DFT results

- the gas-phase dissociative ionization e⁻ + CuBr2 → CuBr⁺ + Br + 2 e⁻: ωB97M-V//ωB97X-D3(BJ) (remark: not checked against measurements; the double hybrid and the other functionals disagree) thermodynamic threshold (T = 0 K) 11.45 eV
- one adsorbed Cu atom at a B-type step (triangular microfacet) of Cu(111) with an alternating Cu–Sn step edge: transition-state theory on r2SCAN+rVV10 (remark: this method missed its lab check on barriers; the adatom is metastable, as it's lower once it enters or rearranges the surface; the added element's arrangement is assumed; only a scale, as the barrier is under 3 kT) per-path rate constant for adatom hopping on the terrace at 25 °C 1e+11 s⁻¹, per-path rate constant for adatom hopping on the terrace at 100 °C 1.8e+11 s⁻¹, per-path rate constant for adatom hopping on the terrace at 250 °C 3.7e+11 s⁻¹, per-path rate constant for adatom hopping on the terrace at 400 °C 5.4e+11 s⁻¹
- aqueous Si–N cleavage in a silicon nitride cluster model (ring Si(NH2)2NH(SiH2NH), site Si(NH2)2-NH, etchant HF), extra explicit waters: 3, etchant: 1 M, mechanism: associative: r2SCAN-D4/SMD//B3LYP-D4 (remark: this method missed its lab check; probably overstates the barrier, as another protonated group would leave first; ωB97M-V's Si-N barriers are far below those from measured etch rates) activation free energy at 25 °C (largest rise from the reactants or any earlier minimum) 11.5 kJ mol⁻¹, log10 of the pseudo-first-order Eyring rate constant per bond in s⁻¹ at 25 °C and 1 mol/L etchant 10.8
- isolated Mg⁰–Xe⁰ atom pair, lowest state found, head-on (180° c.m. scattering), c.m. energies: scalar-relativistic r2SCAN (remark: not checked against measurements) closest-approach distance at 1000 eV 0.539 angstrom, closest-approach distance at 3000 eV 0.3605 angstrom